DFT results

Compound; Space group; Case; Functional; Result
STe₃TiW; -; 2D sheet; SevenNet-l3i5 (machine-learned potential); mixing energy relative to isostructural W₂Te₃S and Ti₂Te₃S sheets 34.19 meV per atom
hexagonal AlC₄SiTi₆; P6̄m2; neutral v_Al, 48-atom cell, from the pure elements; r2SCAN meta-GGA; formation energy E_f 3.1 eV